KVTe2O8 in C2/m was studied in PBEsol, where its formation energy equals -1.3 eV per atom.
AgAuIn4 in Pmma was studied in PBEsol, where its density of states within about 0.4 eV of the Fermi level equals 0.324 states/eV per atom.
Ni2PdIn2 in P3m1 (on the lattice of Ni2CuIn2) was studied in r2SCAN, where its density of states within about 0.2 eV of the Fermi level equals 0.520 states/eV per atom, its shear modulus (Hill average) equals 44.26 GPa, its Young's modulus (Hill average) equals 120.8 GPa, its elastic constant C11 equals 200.7 GPa, its elastic constant C12 equals 126.7 GPa and its elastic constant C13 equals 98.34 GPa.
AgCo3Al4 in P4/mmm was studied in PBEsol, where its density of states within about 0.2 eV of the Fermi level equals 0.496 states/eV per atom, its shear modulus (Hill average) equals 74.97 GPa, its Young's modulus (Hill average) equals 194.3 GPa, its elastic constant C11 equals 273.4 GPa, its elastic constant C12 equals 95.07 GPa and its elastic constant C13 equals 135.1 GPa.
CoRu5Sn6 in C2/m (-1.2% biaxial strain parallel to (001)) was studied in CHGNet 0.3.0 (machine-learned potential), where its volume equals 19 Å³ per atom.
Within r2SCAN, Pt4Mn3Fe in I4/mmm (remark: not the ground state) is found to have a volume of 15 Å³ per atom.
K2PtCl6 in P4/mnc was studied in HSE06@PBE, where its calculated band gap equals 3.2 eV.
Cu3AsS4 in Pc was studied in LDA (remark: doubtful: it includes the strain energy of another functional's geometry), where its energy relative to the I-42m order equals 54.22 meV/atom.